## atomic silicon adsorbed on the Si-terminated (101) surface of MoSi2 in the C11b structure, bulk-terminated, minimum-surface-energy termination
RPBE + transition-state theory with r2SCAN vibrations results
remark: the same calculation in r2SCAN missed its lab check on pure metals' adatoms; this ideal face wouldn't be stable in equilibrium
log10 D of the defect itself, not weighted by its concentration, in cm²/s at 300 °C along [010]: -5.9

## W adatom on (103)-oriented C11b WSi2 with a mixed Si/W top layer, ideal bulk-truncated surface
r2SCAN + transition-state theory with r2SCAN vibrations results
remark: this method missed its lab check on pure metals' adatoms; its lowest form is W on Si's site plus Si adatom; this ideal face wouldn't be stable in equilibrium
log10 D of the defect itself, not weighted by its concentration, in cm²/s at 300 °C along [010]: -7.3